Computed values

thallium platinum oxide TlPt₂O₄ [P1̄] by DFT-r2SCAN => energy of formation -0.69 eV per atom
Zr2CuAl5 [I4/mmm] by DFT-PBE => energy of formation -0.48 eV per atom
lutetium iron boride LuFe₄B [P6/mmm] by DFT-r2SCAN => energy of formation -0.19 eV per atom
W₁₆O₄₃Cl₁₀ [P2] by DFT-r2SCAN => calculated least direct gap 2.24 eV
CuNi(BO3)F [Pc] by r2SCAN+U => calculated band gap 1.13 eV
barium copper scandium sulfide BaCuScS₃ [Cmcm] by DFT-r2SCAN => bulk modulus 65 GPa
Heusler Ni₂ZrAl by DFT-r2SCAN => volume 14.1 Å³ per atom
LiSmB₄O₈ [P2₁2₁2] by r2SCAN+rVV10 => bulk modulus 77 GPa